Computed values

compound & system & theory & remark & quadrupole coupling C_Q of ¹⁷O [MHz] \\
\hline
low-density non-crystalline InGaZnO₄ (mass density 4.75 g/cm³) & O atom (bonded to 2 In and 1 Ga; 3.83 Å from the defect) at interstitial H (charge +1; as a hydroxyl; nearest metals Ga at 2.4 Å, Zn at 2.6 Å, Ga at 3.2 Å, In at 3.2 Å and Ga at 3.4 Å) & LAK on r2SCAN geometries & such values missed their lab check; a learned potential made the glass; includes a lasting rearrangement of the glass & 3.51 \\